Computed values

Formula, Case, Method, Quadrupole coupling eQVzz/h of ⁶⁹Ga [MHz], Net spin on the atom (in its Voronoi cell) [electrons]
wurtzite GaN, "scandium substitutional on gallium complexed with interstitial nitrogen, charge +2, spin 1/2, about Cs symmetry, nucleus: Ga with 3 N at 1.87 Å, 2.56 Å from the atom with the most spin", PBEsol on HSE06 geometries, 104, 0.000